First-principles data

| compound | case | theory | remark | result |
|---|---|---|---|---|
| amorphous HfO2 bearing 6.7 surface OH per nm² | recoil ejection of OH from the surface, outward momentum normal to the surface imparted to the entire OH moiety, attached via 2 O–Hf bonds with its O lying 1.41 Å beneath the topmost atom, 1.19 nm² simulation cell, 0 K | r2SCAN+rVV10 on r2SCAN geometries | not checked against measurements; a learned potential made the glass | single-point removal energy of neutral OH with no geometry optimization 6.51 eV |
| Si(100)-(2×1), with one H on each dimer atom, then modified (H replaced by I: 5.1 per nm²) | recoil ejection of SiI from the surface, kick along the outward normal to the group SiI as a whole, which has 3 Si-Si bonds to the surface and whose Si lies 2.35 Å below the highest atom, 1.18 nm² cell at 0 K | r2SCAN+rVV10 on r2SCAN geometries | the same calculation in r2SCAN missed its lab check on differences between elements' cohesive energies | single-point removal energy of neutral SiI with no geometry optimization 6.45 eV |